DFT results

interstitial H at the Σ5 (310)[001] symmetric tilt grain boundary in θ-CuAl2 (most stable interstitial segregation site, A = 0.91 nm² per solute atom) was studied in r²SCAN (remark: not checked against measurements), where its energy change on segregation from an interstitial site in bulk CuAl2 (negative if energetically favourable) equals 0.03 eV.